Computed values

N-for-Se substitution in suspended single-layer SnSe with puckered (phosphorene-like) structure | dielectric-dependent range-separated hybrid r2SCAN (remark: a charge is only barely stable) | most stable charge with Fermi level in mid gap -1 e | highest stable charge 1 e | lowest stable charge -2 e
Bi adsorbed on free-standing single-layer GaSe | dielectric-dependent range-separated hybrid r2SCAN (remark: a charge is only barely stable) | most stable charge with Fermi level in mid gap 0.00 e | highest stable charge 1 e | lowest stable charge -1 e
W adatom at the S surface of suspended single-layer Janus 2H-WSSe | DFT-HSE06 | most stable charge with Fermi level in mid gap 0.00 e | highest stable charge 1 e | lowest stable charge -1 e
substitutional point defect Pd_N in an unsupported h-BN monolayer | DFT-HSE06 | most stable charge with Fermi level in mid gap 0.00 e | highest stable charge 1 e | lowest stable charge -1 e
cross-layer V_Se–Mo_Se complex in freestanding single-layer 2H-MoSe2 | dielectric-dependent range-separated hybrid r2SCAN | most stable charge with Fermi level in mid gap 0.00 e | highest stable charge 1 e | lowest stable charge -1 e
cross-layer V_S–Cl_S complex in freestanding single-layer 2H-WS2 | dielectric-dependent range-separated hybrid r2SCAN | most stable charge with Fermi level in mid gap 0.00 e | highest stable charge 1 e | lowest stable charge -1 e
Sb on Ga's site in free-standing monolayer GaS | rev-vdW-DF2 | most stable charge with Fermi level in mid gap 0.00 e
Mo-site Nb paired with a neighbouring S vacancy in free-standing ML 2H-MoS2 | DFT-HSE06 | most stable charge with Fermi level in mid gap -1 e | highest stable charge 0.00 e | lowest stable charge -1 e
N_Se in free-standing monolayer 2H-WSe2 | DFT-HSE06 | most stable charge with Fermi level in mid gap -1 e | highest stable charge 0.00 e | lowest stable charge -1 e
free-standing InSe monolayer with Mg at the In site | r2SCAN+rVV10 | most stable charge with Fermi level in mid gap -1 e
Ge_Mo in free-standing monolayer 2H-MoTe2 | r2SCAN+rVV10 | most stable charge with Fermi level in mid gap 0.00 e
V_Hf center (V = vanadium) in free-standing monolayer HfS2 (1T polytype) | dielectric-dependent range-separated hybrid r2SCAN | most stable charge with Fermi level in mid gap -1 e | highest stable charge 2 e | lowest stable charge -2 e